* methylated amorphous SiO2 (a model of SiOCH), with 2.8 Si-CH3 and 1.4 OH per nm², reaction O-H* + Si2H6 → O-SiH2(SiH3)* + H2, 1.45 nm² cell, gas at 10 Pa: transition-state theory on HSE06-D3(BJ)//r²SCAN+rVV10 (remark: not checked against measurements; one patch of a glass that a learned potential made; the slab may have a lower form) log10 of the rate constant of desorption of the gaseous product in s⁻¹ (250 °C) 12.7